r²SCAN gives MnBe7Sn8Sb16 [I-4] a maximum local magnetic moment of 4.18 μB, a μ_0M_s of 0.00 T and a lowest energy among non-FM spin configurations, referenced to FM of -28 meV per magnetic atom.